DFT results

Compound; Symmetry; Case; Functional; Remark; Energy difference ΔE with respect to the P3m1 arrangement having 25% dissimilar-atom pairs [meV/atom]
HfSSe; #164; ordering with P-3m1 symmetry, 38% of pairs unlike; PBE+D3(BJ); -; 0.275
SnSiC2; P3m1; P3m1 order with 38% unlike pairs; r²SCAN+rVV10; doubtful: it includes the strain energy of another functional's geometry; -9.314